According to r²SCAN with spin–orbit coupling, Ba3SrSn2 in Ibam (remark: The undoped crystal's own electrons and holes change the coefficient by 10 μV/K or more up to 10¹⁸ per cm³ at 300 K, up to 10¹⁹ at 600 K and up to 10²⁰ at 900 K, and the second set's often at heavier doping and lower temperature too. Those values hang on the gap, and on giving electrons and holes the same relaxation time. r2SCAN usually makes a gap too narrow. HSE06 gives these bands a gap of 0.28 eV) has an undoped electrical conductivity over relaxation time along the c axis at 300 K of 0.062 ×10¹⁸ per Ω m s, an undoped electrical conductivity over relaxation time along the c axis at 600 K of 0.66 ×10¹⁸ per Ω m s and an undoped electrical conductivity over relaxation time along the c axis at 900 K of 2.2 ×10¹⁸ per Ω m s. According to HSE06 with spin–orbit coupling, SrCa3Si2 in Pmc21 has an undoped conductivity σ along lattice vector a divided by scattering time τ at 600 K of 0.0032 ×10¹⁸ per Ω m s, an undoped conductivity σ along lattice vector a divided by scattering time τ at 900 K of 0.080 ×10¹⁸ per Ω m s, an intrinsic σ/τ along b at 600 K of 0.00085 ×10¹⁸ per Ω m s, an intrinsic σ/τ along b at 900 K of 0.024 ×10¹⁸ per Ω m s, an undoped electrical conductivity over relaxation time along the c axis at 600 K of 0.0021 ×10¹⁸ per Ω m s and an undoped electrical conductivity over relaxation time along the c axis at 900 K of 0.049 ×10¹⁸ per Ω m s. According to HSE06 with spin–orbit coupling, Cu2CdSnTe3S in Cm has an undoped σ/τ along the least conducting axis at 300 K of 4.9e-06 ×10¹⁸ per Ω m s, an undoped σ/τ along the least conducting axis at 600 K of 0.0068 ×10¹⁸ per Ω m s and an undoped σ/τ along the least conducting axis at 900 K of 0.10 ×10¹⁸ per Ω m s. According to r²SCAN with spin–orbit coupling, Cd2TeS in I-42d has an undoped conductivity σ along lattice vector a divided by scattering time τ at 600 K of 6.9e-05 ×10¹⁸ per Ω m s, an undoped conductivity σ along lattice vector a divided by scattering time τ at 900 K of 0.0050 ×10¹⁸ per Ω m s, an undoped electrical conductivity over relaxation time along the c axis at 600 K of 7.5e-05 ×10¹⁸ per Ω m s and an undoped electrical conductivity over relaxation time along the c axis at 900 K of 0.0054 ×10¹⁸ per Ω m s.